## MoSeTe in P-6m2, at a (0001) biaxial strain of -0.75%
DFT (PBEsol) results
calculated largest eigenvalue gap in the neighborhood of the Fermi level: 0.444 eV
calculated E$_{gap}$ (HOMO-LUMO): 0.444 eV

## SrS (strontium sulphide), (001)-cut slab, thickness t ≈ 9 Å
PBE+D3(BJ) results
electron affinity: 1.99 eV

## (11-20)-oriented CdSiCTe surface in P3m1, 3.9 Å thick film
DFT (PBE) results
remark: doubtful: it includes the strain energy of another functional's geometry
surface energy γ: 0.35 J/m^2

## (001)-oriented rock-salt tantalum monocarbide surface, 4.5 Å thick film
DFT (PBE) results
surface energy γ: 1.74 J/m^2
observed: TaC (phase not stated): mean surface energy 1.29 J/m² (1373 K)